First-principles data

r²SCAN+rVV10 gives the reaction O-WF5* + glycol → O-WF4(OCH2CH2OH)* + HF (co-reactant's ligand exchange; following O-H* + WF6 → O-WF5* + HF; the grafted W is bonded to one O of the surface) on (101) surface of α-cristobalite SiO$_{2}$ with 4.9 Q³ silanols per nm² (1.63 nm² cell) a product bond length r(W–O) for the newly formed bond of 1.84 Å and a product bond length r(H–O) for the newly formed bond of 0.97 Å.